According to rev-vdW-DF2, CH₃C(CH)C(CH₂)CH₃* on Al/Ru-terminated RuAl(110) has a net Bader charge on the adsorbate of -0.91 e, a work function change on adsorption (one adsorbate per 1.01 nm²) of -0.86 eV and a highest harmonic wavenumber of the adsorbate of 3022 cm-1. According to rev-vdW-DF2, Al(CH3) adsorbed on Al/Rh-terminated RhAl(110) precovered with 5.9 P per nm² (1.01 nm² cell) (remark: the surface itself rearranges) has a net Bader charge on the adsorbate of 1.32 e, a work function change on adsorption of -0.04 eV and a highest harmonic wavenumber of the adsorbate of 3011 cm-1. At the rev-vdW-DF2 level, adsorbed O atom on C-precovered Rh(211), C precoverage 5.6 × 10¹⁴ cm⁻² (1.07 nm² of surface per periodic cell) (remark: the surface itself rearranges; the layer has a lower arrangement that the search missed) shows a net Bader charge on the adsorbate of -0.78 e, a work function change on adsorption of 0.19 eV and a highest harmonic wavenumber of the adsorbate of 528 cm-1. At the rev-vdW-DF2 level, SiH₃* on Si-terminated PtSi(011) (b < a < c) at a preadsorbed F coverage of 5.1 nm⁻² (1.58 nm² of surface per periodic cell) shows a net Bader charge on the adsorbate of 0.39 e, a work function change on adsorption of -0.11 eV and a highest harmonic wavenumber of the adsorbate of 2193 cm-1. According to rev-vdW-DF2, COOH adsorbed on the Mo(321) surface at an ethylbenzene precoverage of 1.2 nm⁻² (1.67 nm² cell, PhEt: ethylbenzene) has a net Bader charge on the adsorbate of -0.89 e, a work function change on adsorption of 0.10 eV and a highest harmonic wavenumber of the adsorbate of 3514 cm-1. At the rev-vdW-DF2 level, Ru(acac)3 adsorbed on Ru(0001) precovered with 5.7 CO per nm² (1.59 nm² cell, acac: acetylacetonate) shows a net Bader charge on the adsorbate of -0.41 e, a work function change on adsorption of -1.62 eV and a highest harmonic wavenumber of the adsorbate of 3112 cm-1. At the rev-vdW-DF2 level, Ti(CH3CH(CH3)O)4 adsorbed on Si-terminated C54-TiSi2(111) precovered with 7.7 Cl per nm² (1.82 nm² cell) (remark: the surface itself rearranges; an adsorbed state may be short-lived; may include a further rebuilding of the surface) shows a net Bader charge on the adsorbate of 0.01 e, a work function change on adsorption of 0.14 eV and a highest harmonic wavenumber of the adsorbate of 3023 cm-1. According to rev-vdW-DF2, CHCHC on the (100) surface of iridium has a net Bader charge on the adsorbate of -0.43 e, a work function change on adsorption (one adsorbate per 1.19 nm²) of -0.45 eV and a highest harmonic wavenumber of the adsorbate of 3051 cm-1. According to rev-vdW-DF2, SiH₂CH₃ adsorbed on the PF₃-precovered Si-terminated NiSi₂(111) surface (1.7 PF₃/nm²) (1.15 nm² of surface per periodic cell) (remark: an adsorbed state may be short-lived) has a net Bader charge on the adsorbate of 0.13 e, a work function change on adsorption of -0.04 eV and a highest harmonic wavenumber of the adsorbate of 3014 cm-1. At the rev-vdW-DF2 level, SiCl₄ adsorbed on the Cl-precovered (6.8 nm⁻²), Co/Si-terminated CoSi(100) surface (1.17 nm² of surface per periodic cell) shows a net Bader charge on the adsorbate of 0.00 e, a work function change on adsorption of -0.08 eV and a highest harmonic wavenumber of the adsorbate of 594 cm-1. According to rev-vdW-DF2, SiH3Cl adsorbed on Si-terminated IrSi(011) (axes b < a < c) precovered with 2.5 CH2CHCH2 per nm² (1.57 nm² of surface per periodic cell) has a net Bader charge on the adsorbate of -0.02 e, a work function change on adsorption of 0.15 eV and a highest harmonic wavenumber of the adsorbate of 2186 cm-1. According to r2SCAN+rVV10, SiH(NMe2)3 adsorbed on Si(111), with one Cl on each top Si atom (not dissociated, surface concentration 0.87E14 cm-2) (remark: the gap nearly closes, so it's sensitive to the cell and method) has a net Bader charge on the adsorbate of 0.02 e and a vacuum level shift on adsorption of 0.10 eV. At the rev-vdW-DF2 level, TaI₅ adsorbed on the C₂H₅-precovered Al-terminated Al₃Ta(110) surface (5.0 C₂H₅/nm²) (1.4 nm² of surface per periodic cell) shows a net Bader charge on the adsorbate of -0.02 e, a work function change on adsorption of 0.22 eV and a highest harmonic wavenumber of the adsorbate of 209 cm-1. According to rev-vdW-DF2, CH₃NH on a tetragonal MoSi₂(110) surface terminated by both Mo and Si atoms has a net Bader charge on the adsorbate of -0.69 e, a work function change on adsorption (one adsorbate per 1.25 nm²) of -0.38 eV and a highest harmonic wavenumber of the adsorbate of 3297 cm-1. According to r2SCAN+rVV10, WCl₅ adsorbed on the clean Al(111) surface (not dissociated, surface concentration 0.91E14 cm-2) (remark: some Bader basins are ill defined) has a net Bader charge on the adsorbate of -3.07 e. At the rev-vdW-DF2 level, Al(CH₃)Br at Al-terminated ZrAl₃(110) (D0₂₃ phase) shows a net Bader charge on the adsorbate of -0.56 e, a work function change on adsorption (one adsorbate per 1.47 nm²) of 0.13 eV and a highest harmonic wavenumber of the adsorbate of 3004 cm-1.